| Compound | Symmetry | Functional | Result | experimental value |
|---|---|---|---|---|
| AuVO3 | Pbcm | HSE06 | calculated smallest direct gap 1.07 eV; calculated E_g^SOC 0.95 eV | - |
| AgO3P | C2/c | HSE06 | calculated smallest direct gap 4.11 eV | - |
| S7V8 | Pm | HSE06 | calculated smallest direct gap 1.93 eV | - |
| Al2MgO24Si10 | P1 | HSE06 | calculated smallest direct gap 6.28 eV | - |
| HfO4Sr2 | Pbam | HSE06 | calculated smallest direct gap 5.03 eV; D_calc 6.68 g/cm^3; energy relative to competing phases 39 meV/atom | - |
| CO4Ti | P212121 | HSE06 | calculated smallest direct gap 4.36 eV | - |
| AsSb2Sr5 | Pnma | HSE06 | calculated smallest direct gap 0.86 eV | - |
| HfN4Os | Cmcm | HSE06 | calculated smallest direct gap 1.09 eV; calculated E_g^SOC 1.03 eV | - |
| NaO4SiY | Pnma | HSE06 | calculated smallest direct gap 6.22 eV; calculated E_g^SOC 6.06 eV; D_calc 3.69 g/cm^3; energy relative to competing phases -27 meV/atom | - |
| As3GaO6 | P31c | HSE06 | calculated smallest direct gap 5.00 eV; D_calc 3.13 g/cm^3; energy relative to competing phases 35 meV/atom | - |
| Mg4ZnO5 | Cmcm | HSE06 | calculated smallest direct gap 5.61 eV; D_calc 4.30 g/cm^3; energy relative to competing phases 24 meV/atom | - |
| hexagonal La2O3 | P-3m1 | HSE06 | calculated smallest direct gap 5.40 eV; D_calc 6.62 g/cm^3; energy relative to competing phases 19 meV/atom | density = 6.51 g/cm³ (approximate); La2O3 (C-form, Ia-3): optical gap = 5.6 eV (film, onset of strong absorption, UV absorption edge) |
| PbSc2Te4 | R-3m | HSE06+D3 | calculated smallest direct gap 1.46 eV; calculated E_g^SOC 0.42 eV; D_calc 6.53 g/cm^3; energy relative to competing phases 79 meV/atom | - |
| BaBeN6Sr4TiZn | P4/nmm | HSE06 | calculated smallest direct gap 1.58 eV | - |
| BeAl2C2 | P63/mmc | HSE06 | calculated smallest direct gap 2.35 eV | - |
| Bi2O3 | I213 | HSE06 | calculated smallest direct gap 3.25 eV | Bi2O3 (β, tetragonal, P-421c): band gap = 2.58 eV |
| As6O25Si5 | P-31c | r2SCAN | calculated smallest direct gap 4.29 eV | - |
| Se2Si | P21/c | r2SCAN+D4 | calculated smallest direct gap 2.82 eV | - |
| Ge20OsTe2 | P-3m1 | r2SCAN+rVV10 | calculated smallest direct gap 0.22 eV | - |
| Be3Al4N6 | P63/mmc | HSE06 | calculated smallest direct gap 5.24 eV; D_calc 3.09 g/cm^3; energy relative to competing phases 117 meV/atom | - |
| AsBeIZn | Pna21 | HSE06 | calculated smallest direct gap 3.03 eV; calculated E_g^SOC 2.84 eV | - |
| ordered BaGe1.5Si0.5 | Pnma | HSE06 | calculated smallest direct gap 1.22 eV | - |
| CeThO4 | P-3m1 | r2SCAN+rVV10 | calculated smallest direct gap 1.91 eV | - |
| Y2(CN2)3 | R-3c | HSE06 | calculated smallest direct gap 5.34 eV; calculated E_g^SOC 5.25 eV; D_calc 2.77 g/cm^3; energy relative to competing phases -177 meV/atom | - |
| CuI3Zn | C2221 | r2SCAN+rVV10 | calculated smallest direct gap 2.20 eV | - |
| Ba4As2Te | Pnma | HSE06 | calculated smallest direct gap 1.69 eV; calculated E_g^SOC 1.68 eV | - |
| PtSnTe | Pca21 | HSE06 | calculated smallest direct gap 0.38 eV; calculated E_g^SOC 0.17 eV | - |
| LiCuZnGeS4 | I-4 | HSE06 | calculated smallest direct gap 2.69 eV; calculated E_g^SOC 2.69 eV; D_calc 3.61 g/cm^3; energy relative to competing phases 8 meV/atom | - |
| O6ThTi2 | P-31m | HSE06 | calculated smallest direct gap 4.95 eV; calculated E_g^SOC 4.80 eV | - |
| AlAs2GaMg2Te2 | Pm | HSE06 | calculated smallest direct gap 1.70 eV; calculated E_g^SOC 1.53 eV | - |
| SrGa2Se4 | Cccm | HSE06 | calculated smallest direct gap 2.88 eV; calculated E_g^SOC 2.73 eV | - |
| BaGa4O7 | P-31c | HSE06 | calculated smallest direct gap 4.96 eV | - |